We ran LAK on monoclinic ScIn2Al3Mg3O12 (Cm, No. 8) and found that its calculated energy gap is 4.02 eV.
We ran revPBE on a (001) film of FeB (about 8 Å thick, with Mn for the outermost Fe) and found that its calculated energy gap is 0.00 eV.